Computed values

With r2SCAN meta-GGA, we obtain for an In atom (bonded to 5 O; to 6 O without the defect; 3.04 Å from the defect) at interstitial H (charge +1; as a hydroxyl; nearest metals In at 2.5 Å, In at 2.6 Å, In at 2.7 Å, In at 2.8 Å and In at 3.0 Å) in In2O3 in the amorphous phase (remark: such values missed their lab check, which had only other elements; a learned potential made the glass) an indium-115 quadrupolar coupling C_Q of -127 MHz and a η_Q of 0.81. With ωB97X-D3(BJ), we obtain for the product complex of the gas-phase ligand exchange Cu(acac)2 + Si2H6 → CuH(acac) + CH3C(O)CHC(CH3)OSiH2SiH3 (doublet; acac: acetylacetonate) a total spin population on the atoms of the first reactant of 0.73. Calculations on Ir(acac)3 adsorbed on Ir(211) precovered with 5.5 CO per nm² (1.82 nm² cell, acac: acetylacetonate) with rev-vdW-DF2 yield a shortest C-Ir distance (adsorbate C, surface Ir) of 2.16 angstrom, a shortest O-Ir distance (adsorbate O, surface Ir) of 2.08 angstrom, a d_max(C-C) within the adsorbate of 1.50 angstrom, a longest Ir-O bond length in the adsorbate of 2.05 angstrom and a longest C-O bond length in the adsorbate of 1.41 angstrom. Calculations on Hf(NH2)(HI)I on the Hf/N-terminated (100) surface of HfN with optB88-vdW//rev-vdW-DF2 (remark: the same calculation in rev-vdW-DF2 missed its lab check; some starts fell apart, so it may be short-lived) yield a formation energy (reference phases: Hf(s), HI(g), NH3(g), H2(g)) of -4.05 eV. Calculations on the reaction O-Sn(iPr)(NMe2)2* + H2O → O-Sn(iPr)(NMe2)(OH)* + HNMe2 (co-reactant's ligand exchange; following O-H* + Sn(iPr)(NMe2)3 → O-Sn(iPr)(NMe2)2* + HNMe2; the grafted Sn is bonded to one O and two OH of the surface) on hydroxylated β-Ga2O3(010) surface (5.8 terminal OH nm⁻², 5.8 bridging OH nm⁻²) (1.37 nm² cell) with r2SCAN+rVV10 (remark: other bonds change too; the reference surface relaxed to a lower form) yield a ZPE(separated products) − ZPE(separated reactants) of 0.12 eV. Calculations on an excess Ti atom in non-crystalline Cu50Zr50 (relaxed from the largest voids, mean over sites) with r2SCAN meta-GGA (remark: a learned potential made the glass) yield a net Bader charge on Ti in the relaxed resting position of 0.28 e, an atomic volume of Ti at its relaxed site from Bader analysis of 15.6 Å^3, a magnetic moment of Ti at rest (not at a saddle point) of 0.5 μB and a separation of the titanium atom from its closest neighbor in the relaxed state of 2.52 angstrom. Calculations on polar orthorhombic (Pca21) ZrO2 with Y on 3.12% of the cation sites, Gd on 3.12% of the cation sites and compensating vacancies on 1.56% of the O sites (stress-free, one quasi-random Zr30YGdO63 cell) with r2SCAN+rVV10 yield a mean Bader net atomic charge on yttrium of 2.25 e, a mean Bader net atomic charge on zirconium of 2.69 e, a mean Bader net atomic charge on gadolinium of 2.18 e and a mean Bader net atomic charge on oxygen of -1.35 e. Calculations on a surface O atom (bonded to H and 3 Zn; 0.1 Å below the adsorbate-free surface's top heavy atom) beside reacted acetylacetone (enol) (split into C5H7O2 (on Zn) and H (on O)) on unfunctionalized (10-10) face of ZnO in the wurtzite structure (coverage 0.75 per nm²) with r2SCAN ΔSCF on r2SCAN+rVV10 geometries (remark: other products may be lower) yield an O 1s binding energy (referenced to the vacuum level of the adsorbate-free surface, calibrated to one measured line) of 537.54 eV, an O 1s CLS relative to the substrate component of 2.07 eV, an initial-state contribution to the substrate-referenced oxygen 1s binding-energy shift of 0.96 eV and a final-state term of ΔE_B(O 1s) relative to the substrate peak of 1.11 eV. With ωB97X-D3(BJ), we obtain for Al(CH3CH(CH3)O)(CH3)2 + CH3OH → Al(CH3O)(CH3)2 + CH3CH(CH3)OH (gas phase) an activation entropy at 298 K and 1 bar relative to the separated reactants on the singlet surface of -185.0 J/(mol K) and a zero-point energy of the singlet transition state relative to the separated reactants of -2.6 kJ mol⁻¹. With optB86b-vdW, we obtain for a parallel bilayer of CdI2-type ZnCl2 sliding from AbC AbC to AbC BcA stacking (sites lettered from the bottom, anions in capitals) (remark: not checked against measurements) an a (fixed at the monolayer value) of 3.540 angstrom and an interlayer shear strength τ_s out of AbC AbC stacking of 231 MPa. With transition-state theory on r2SCAN+rVV10, we obtain for the etch step CF4(g) → CF3 (near the surface, with no covalent bond to it) + F (on 1 Ga) (CF4 breaking its C-F bond) on GaP(110) at zero adsorbate coverage (1.25 nm² cell) (remark: not checked against measurements; a spin crossing wasn't calculated) a log10 of the reaction rate per free site (s⁻¹) from the gas at 1 Torr and 25 °C of -26.6, a log10 of the reaction rate per free site (s⁻¹) from the gas at 1 Torr and 250 °C of -13.4, a log10 of the reaction rate per free site (s⁻¹) from the gas at 1 Torr and 600 °C of -6.1, a lg(k/s⁻¹) at 25 °C, reactant already adsorbed of -20.0 and a lg(k/s⁻¹) at 250 °C, reactant already adsorbed of -5.6. With RPBE//rev-vdW-DF2, we obtain for the reaction Al(N(CH3)2)3F* → Al(N(CH3)2)3* + F* on Al/Ru-terminated RuAl(110) (remark: a much lower path may exist) a transition-state energy relative to the adsorbed reactant of 0.92 eV. With HSE06 hybrid DFT, we obtain for interstitial H near the interface of nitrided SiO2 on Si0.75Ge0.25(110) strained to Si (9.5 Å into the Si0.75Ge0.25 from interface 1, bonded to 2 Si at charge +1, bonded to 1 Si at charge -1) (remark: one site in one model; a metastable level; this method missed its lab check) a defect transition level above the valence band of Si0.75Ge0.25 for charge +1 → 0, without lattice relaxation after the transition of 0.78 eV, an E_relax after vertical transition (+1 → 0) of 0.06 eV, a defect transition level above the valence band of Si0.75Ge0.25 for charge 0 → +1, without lattice relaxation after the transition of 0.64 eV, an E_relax after vertical transition (0 → +1) of 0.07 eV and a 1D configuration coordinate offset ΔQ, charge states +1/0 of 1.2 amu^½ Å. Calculations on Sn on Ge's site next to interstitial H in diamond-cubic Ge [Fd-3m] (at the measured lattice, charge 0, spin 1/2, about C3v symmetry, nucleus: Ge with 4 Ge at 2.45 to 2.46 Å, 9.14 Å from the atom with the most spin, mean of 3 alike) with HSE06 hybrid DFT (remark: this charge is never the stable one; sensitive to the k-mesh) yield a ∫(ρ↑ − ρ↓) dV over the atom's Voronoi cell of 0.007 electrons, an integrated s spin density inside the atomic PAW sphere of 0.001 electrons and a p contribution to the site's PAW-sphere spin magnetisation of 0.004 electrons. With binary-encounter-Bethe (BEB) theory on G0W0 levels//ωB97X-D3(BJ), we obtain for gaseous Ni(OH)(dmap) (name: (1-dimethylamino-2-propoxo)(hydroxo)nickel) (remark: not checked against measurements) an electron-impact total ionization cross section (TICS) at 70 eV of 23.1 Å², an electron-impact total ionization cross section (TICS) at 100 eV of 23.4 Å², an electron-impact total ionization cross section (TICS) at 200 eV of 19.9 Å², an electron-impact total ionization cross section (TICS) at 500 eV of 12.4 Å² and an electron-impact total ionization cross section (TICS) at 1000 eV of 7.77 Å². Calculations on antipolar orthorhombic Pbca HfO2 with an yttrium cation fraction of 6.25% and a compensating oxygen-vacancy concentration of 1.56% of O sites (clamped to the polar phase's (001) plane at -2% biaxial strain, in its own lowest orientation, one quasi-random Hf30Y2O63 cell) with DFT (PBEsol) (remark: not checked against measurements) yield a shortest pseudocubic lattice parameter of 4.932 angstrom, an intermediate axis length of the pseudocubic unit cell of 5.136 angstrom and a longest cell edge in the pseudocubic setting of 5.247 angstrom. With DFT (PBEsol), we obtain for the band of the antisymmetric C-H stretch of CH3 bonded to N (the higher in wavenumber of 2 such; 5 modes per cell) at the reacting site before the step O-Mo(NMe2)3* → O-MoH(NMe2)2* + MeN=CH2 (earlier: Mo(NMe2)4 binds at O-H and loses NMe2 as HNMe2) on (101) surface of α-cristobalite SiO2 with 4.9 Q³ silanols/nm² (1.6 nm² cell) a ⟨d⟩ of the stretching bonds of 1.102 angstrom. Calculations on the recoil ejection of MgF4 from the surface of (100) surface of MgO, initially bare, where 8.5 O per nm² are each replaced by 2 F (kick along the outward normal to the group MgF4 as a whole with ligands that it shared with its neighbours, which has 1 Mg-O and 6 F-Mg bonds to the surface and whose Mg is outermost, 1.41 nm² cell at 0 K, one trajectory after a recoil of 11.25 eV, the departing fragment being the kicked atoms with any ligands that hung on them, less any that have broken away) with r2SCAN molecular dynamics yield a surface-ward force on the departing fragment at 191.76 fs of -1.66 eV/Å. Calculations on a C atom (bonded to 3 H and C; one of 2 alike) of intact adsorbed ZnEt2 on surface-hydroxylated m-ZrO2(-111) (4.5 OH_br/nm²) (coverage 0.75 per nm²) with r2SCAN ΔSCF on r2SCAN+rVV10 geometries (remark: not checked against measurements; a bond of the surface opens) yield a shift in C 1s core-electron binding energy from that of C bonded to 3 H and C in gas-phase ZnEt2 of -1.41 eV, an initial-state part of the C 1s shift (relative to C bonded to 3 H and C in gaseous ZnEt2) of -0.27 eV and a final-state contribution to the C 1s core-level binding-energy shift relative to C bonded to 3 H and C in gas-phase ZnEt2 of -1.14 eV. With r2SCAN ΔSCF, we obtain for an O atom (neighbours Ga at 1.90 Å (which has 4 O), Ga at 1.92 Å (4 O), In at 2.08 Å (4 O); 2.44 Å from the defect) at an O vacancy (charge 0; the missing O was bonded to 3 Ga; nearest metals Ga at 1.4 Å, Ga at 1.7 Å, Ga at 2.0 Å, Ga at 3.3 Å and Ga at 3.7 Å) in amorphous InGaZnO_x (In/Ga/Zn molar ratio 1/4/1) (remark: not checked against measurements; a learned potential made the glass; includes a lasting rearrangement of the glass) an O 1s BE shift vs. mean O BE of the defect-free film of 0.58 eV. With r2SCAN meta-GGA, we obtain for iridium on the aluminum site in ordered Ga0.25Al0.75P [P-43m] (an ordered alloy) (remark: this charge state isn't settled) a d_min(Ir–P), q = 0 of 2.30 angstrom, a Δr(Ir) from the lattice site, q = 0 of 0.14 angstrom, a d_min(Ir–P), q = -1 of 2.33 angstrom, a Δr(Ir) from the lattice site, q = -1 of 0.01 angstrom, a d_min(Ir–P), q = -2 of 2.31 angstrom and a Δr(Ir) from the lattice site, q = -2 of 0.14 angstrom. With r2SCAN+rVV10 with HSE06 band edges, we obtain for a palladium interstitial in ordered GeSe0.75S0.25 [P-1] (an ordered alloy) (remark: a lower state may be missing) a zero-phonon line for electron capture in charge state +2 of 1.18 eV, a reorganization energy for electron capture by the q = +2 defect of 0.13 eV and an emission FWHM at room temperature for electron capture in charge state +2 of 0.20 eV. Calculations on an O atom (bonded to 3 Ga; 3.14 Å from the defect) at an O vacancy (charge +2; the missing O was bonded to 2 Ga and 1 Zn; nearest metals Ga at 2.1 Å, Ga at 2.5 Å, Zn at 2.6 Å, Ga at 2.9 Å and Ga at 3.3 Å) in amorphous Ga-Zn oxide (Ga:Zn = 5:1) with LAK on r2SCAN geometries (remark: such values missed their lab check; a learned potential made the glass; includes a lasting rearrangement of the glass; the sign means little, as η is near 1) yield a ¹⁷O QCC (C_Q) of -3.98 MHz. Calculations on the second transition state in the aqueous cleavage of the Si-C bond of SiF3-CH2NH2 (a cluster model of a low-k film, as made or after a plasma) by acid hydrolysis with H3O⁺ (3 further explicit waters, etchant at 1 mol/L, associative path; at this point: Si-C breaks and H transfer) with ωB97M-V/SMD//B3LYP-D4 yield a Wiberg index of the scissile Si–C bond to the leaving group of 0.28, a q_IAO(central Si) of 1.98 e and an IAO charge on the leaving C of -0.58 e. Calculations on the dissociation of adsorbed SiH4 into adsorbed SiH3 and H on Cl-precovered Mo(321) (7.2 Cl atoms per nm²) (1.11 nm² cell) with harmonic transition-state theory on r2SCAN+rVV10//rev-vdW-DF2 (remark: the same calculation in rev-vdW-DF2 missed its lab check on clean surfaces' barriers) yield a 300 °C reverse rate constant per site at unit coverages, log10(k/s⁻¹) of -1.6 and a log10(reaction probability per collision from the gas) at 300 °C, site blocking by the layer ignored of 0.0. Calculations on a boron-site vacancy neighboring magnesium on the boron site in cubic boron nitride (charge -1, spin 1/2, about C1 symmetry, nucleus: B with 4 N at 1.50 to 1.58 Å, 1.53 Å from the atom with the most spin) with HSE06 hybrid DFT (remark: the ground state is unsure; in a test radical the isotropic part was over 25% off the all-electron value) yield a smallest-magnitude ¹¹B A-tensor principal component of -11.7 MHz, a principal ¹¹B hyperfine coupling constant with the second-largest absolute value of -18.8 MHz, a ¹¹B hyperfine tensor eigenvalue of largest magnitude of -19.8 MHz and a core-polarization contribution to the ¹¹B isotropic hyperfine coupling constant of 1.87 MHz. Calculations on a freestanding [100]-oriented nanowire, 0.92 nm in diameter, of Ru2Al3 intermetallic [I4/mmm] (15 atoms per repeat, as Al9Ru6, 300 K, current along the wire) with PBEsol on rescaled r2SCAN geometries (remark: not checked against measurements) yield a Sharvin conductance of 6.17 G₀, a ballistic conductance per unit cross-sectional area of 0.727 ×10¹⁵ S/m², a ballistic G/A as a fraction of the bulk value of 1.48 and a CRTA conductivity divided by the bulk value at identical τ of 1.11. Calculations on the etch reaction GaF3(s) + 3 C2H6(g) → Ga(C2H5)3(g) + 3 HF(g) of bulk GaF3 crystal [R-3c] with HSE06-D3(BJ)//r2SCAN+rVV10 (remark: only r2SCAN+rVV10 has a lab check's verdict) yield an overall reaction energy per removed atom of 5.42 eV. Calculations on ferroelectric t-PbTiO3(001) (P4mm) between (001)-oriented aluminum plates with no voltage across them (16 cation planes thick, ending in TiO2 below and PbO above, fcc Al strained to fit the film, abrupt single-domain model) with PBEsol with a finer k-mesh on r2SCAN+rVV10 geometries (remark: not checked against measurements; an electrode reconstructed) yield an energy difference between the two polarisation directions (upward minus downward) of -0.37 J/m2. With r2SCAN+rVV10, we obtain for a periodic (110) heterostructure of alternating SrTiO3 and SrHfO3 perovskite layers (2 and 2 cation planes in turn, stress-free) (remark: not checked against measurements) a total energy relative to the perovskite end members (0.5 SrTiO3 + 0.5 SrHfO3) of 74.2 meV per formula unit. Calculations on SiH3SiHSiH3 adsorbed on Si-terminated Mo3Si(110) precovered with 7.4 Br per nm² (1.35 nm² cell) with RPBE//rev-vdW-DF2 (remark: the same calculation in rev-vdW-DF2 missed its lab check on clean surfaces; the layer rearranges into a higher form than its reference, and a lower one may exist; an adsorbate has partly split) yield a shift in adsorption energy vs. the clean surface (positive if weaker) of 3.43 eV. With r2SCAN on HSE06 geometries, we obtain for N on O's site next to Sr on Hf's site in HfZrO4 [Pc] (polar orthorhombic phase, Hf and Zr in alternate (001) planes, charge +2, spin 1/2, on the O site with 2 Hf and 1 Zr at a mean 2.11 Å, about C1 symmetry, nucleus: O with 2 Zr at 2.03 to 2.17 Å and 1 Hf at 2.14 Å, 2.59 Å from the atom with the most spin) a nuclear quadrupole coupling constant of ¹⁷O of 1.42 MHz and a ∫(ρ↑ − ρ↓) dV over the atom's Voronoi cell of 0.010 electrons.